First-principles data

## vanadium aluminum carbide (V2AlC) [P63/mmc], B_i defect, p(B2H6) = p(H2) = 1 bar, assuming no compound formation
DFT (r2SCAN) results
remark: not checked against measurements
log10 of the equilibrium concentration of dissolved B in atoms per host atom at 100 °C: -18.3
log10 of the equilibrium concentration of dissolved B in atoms per host atom at 400 °C: -7.8
log10 of the equilibrium concentration of dissolved B in atoms per host atom at 800 °C: -2.8